DFT results

compound	space group	case	method	remark	result
monoclinic HfO2	-	carbon-carbon pair (C_O–C_O), charge -2, on the O site with 4 Hf at 2.14 to 2.25 Å and the O site with 3 Hf at 2.04 to 2.14 Å, atom: C with 1 C at 1.55 Å and 4 Hf at 2.10 to 2.72 Å, part of the defect	HSE06 ΔSCF on r2SCAN geometries	such values missed their lab check	ΔE_B(C 1s) relative to C_i (q = +4) -10.92 eV
strontium–lutetium neutral-atom pair in isolation	-	lowest-energy electronic state found	scalar-relativistic r2SCAN	-	energy of the second-lowest electron configuration found relative to the lowest at r = 0.8 Å 0.47 eV; energy of the second-lowest electron configuration found relative to the lowest at r = 0.9 Å 0.38 eV; energy of the second-lowest electron configuration found relative to the lowest at r = 1 Å 0.85 eV; energy of the second-lowest electron configuration found relative to the lowest at r = 1.1 Å 0.61 eV; energy of the second-lowest electron configuration found relative to the lowest at r = 1.2 Å 0.30 eV; energy of the second-lowest electron configuration found relative to the lowest at r = 1.3 Å 0.27 eV
Hg2Cd	I4/mmm	r2SCAN structure	hybrid DFT (HSE06)	the lattice has imaginary phonons at 295 K in one or more functionals	specific Sharvin conductance, (001) plane 0.708 ×10¹⁵ S/m²; specific Sharvin conductance, (100) plane 0.616 ×10¹⁵ S/m²; specific Sharvin conductance, (110) plane 0.621 ×10¹⁵ S/m²; specific Sharvin conductance, (101) plane 0.659 ×10¹⁵ S/m²; specific Sharvin conductance, (111) plane 0.646 ×10¹⁵ S/m²
am-InGaZnO4	-	O atom (bonded to 1 In, 1 Ga and 1 Zn at 1.83 to 2.12 Å), sample 7, generated by quenching, no defect introduced	HSE06 on r2SCAN geometries	such values missed their lab check; a learned potential made the glass	¹⁷O C_Q 5.45 MHz
gaseous PbI4	-	name: lead tetraiodide	ωB97M-V without VV10//ωB97X-D3(BJ)	not checked against measurements	mean static electronic polarisability 29.8 Å^3
CHCHCHCHCH adsorbed on Al/Rh-terminated RhAl(110)	-	-	rev-vdW-DF2	this method missed its lab check	ΔE_form (ref. CH4(g) and H2(g)) 5.84 eV
dissociative electron ionisation of an isolated TaBr5 molecule giving neutral TaBr4, Br⁺ and 2 outgoing electrons	-	-	CCSD(T)//ωB97X-D3(BJ)	not checked against measurements	thermodynamic energy threshold E_thr at 0 K 14.46 eV
CH3CH adspecies on the Si termination of tetragonal WSi2(112)	-	-	optB88-vdW//rev-vdW-DF2	the same calculation in rev-vdW-DF2 missed its lab check; the surface itself rearranges	ΔE_form (ref. CH4(g) and H2(g)) 1.11 eV
HfO2:Ca (9.38 cat%) in the monoclinic P21/c phase with compensating V_O on 4.69% of sites	-	relaxed lattice parameters and positions (zero stress), one Hf29Ca3O61 SQS, no configurational averaging	r2SCAN+rVV10	not checked against measurements	pseudocubic lattice parameter, shortest axis 5.133 Å; intermediate pseudocubic lattice parameter 5.195 Å; longest pseudocubic axis 5.284 Å
hexagonal La2O3	-	hydrogen-silicon pair (H_i–Si_La), energetically preferred configuration in each charge state	hybrid DFT (HSE06)	not checked against measurements	defect relaxation volume for q = 0 0.3 Å^3; formation energy sensitivity to equibiaxial tensile strain in the (001) plane for the defect with charge 0, ∂E_form/∂ε 179 meV/%; strain derivative of the defect formation energy for uniaxial stress along [100] (tensile strain positive), charge state 0, minimum over defect orientations 5 meV/%; strain derivative of the defect formation energy for uniaxial stress along [100] (tensile strain positive), charge state 0, maximum over defect orientations 43 meV/%
non-crystalline In-Ga oxide of metal composition In:Ga = 2:1	-	In atom (bonded to 5 O; 3.63 Å from the defect) at an O vacancy (charge +2; the missing O was bonded to 2 In and 1 Ga; nearest metals Ga at 1.8 Å, In at 2.5 Å, In at 2.6 Å, In at 2.9 Å and In at 3.4 Å)	HSE06 on r2SCAN geometries	such values missed their lab check, which had only other elements; a learned potential made the glass; includes a lasting rearrangement of the glass	¹¹⁵In quadrupolar coupling constant C_Q 281 MHz
rutile TiO2	-	(101) film strained 25% of the way to the lattice of RuO2, space group P21/c	r2SCAN+rVV10	not checked against measurements	O-projected weight of the valence band edge 0.97; Ti-projected weight of the conduction band edge 0.96
gaseous ScOCl⁻	-	doublet, anion of: chlorooxoscandium	ωB97X-D3(BJ)	-	r(Sc-O) 1.695 Å; r(Sc-Cl) 2.444 Å; Cl-Sc-O bond angle 121 °
Cu3Al	#59	orientation-averaged, single crystal, totally diffuse boundaries (p = 0), setting with a < b	r2SCAN + a Boltzmann size-effect model	not checked against measurements; its bulk resistivity comes from a calculation that missed its lab check	295 K resistivity of a square nanowire, 5 nm × 5 nm cross-section 20.0 micro-ohm cm; 295 K resistivity of a square nanowire, 10 nm × 10 nm cross-section 12.4 micro-ohm cm; 295 K resistivity of a square nanowire, 20 nm × 20 nm cross-section 8.45 micro-ohm cm; 295 K resistivity of a square nanowire, 50 nm × 50 nm cross-section 6.06 micro-ohm cm
the reaction CH3CH(CH2)OH* → CH3C(CH2)OH* + H* on Ru(0001)	-	-	optB88-vdW//rev-vdW-DF2	the same calculation in rev-vdW-DF2 missed its lab check	E_TS − E_IS, with the adsorbed reactant as initial state 0.53 eV
amorphous SiC:H with a hydrogen content of 42 at.% (simulation cell Si40C44H60)	-	reaction Si-CH3 + NH3 → Si-NH2 + CH4 of one molecule with one Si-CH3 bond, one reaction site selected for a low transition state, bond length 1.85 Å, 4 C on the attacked Si, 3 H and 1 Si on the leaving C, angles to that bond at C of 105°, 111° and 116°	r2SCAN+rVV10	the glass is a bond-switching model	zero-point shift in the energy of the molecular precursor state at the bond (free gas and empty glass as reference) 0.07 eV; transition-state ΔZPE with respect to the free molecule and the bare glass -0.02 eV; ZPE correction to the reaction energy (relative to the free gas and the empty glass, by-product removed to the gas phase) -0.03 eV